Within PBEsol, Ti3SiC [Pm-3m, No. 221] (on the lattice of Ti3GaC) is found to have a lowest zone-center optical phonon frequency (negative if imaginary) of 131.1 1/cm.

AgCuAl [Ama2, No. 40] was studied in PBEsol, where its lowest zone-center optical phonon frequency (negative if imaginary) equals 81.87 1/cm, its e-ph coupling constant equals 0.294 and its electron mean free path at 300 K equals 17.69 nm.

InAl3P2Sb2 [P3m1] was studied in HSE06, where its lowest zone-center optical phonon frequency (negative if imaginary) equals 45.15 1/cm.

Ga2AsSb [P3m1] (at 4 GPa) was studied in GAM, where its lowest zone-center optical phonon frequency (negative if imaginary) equals 34.58 1/cm.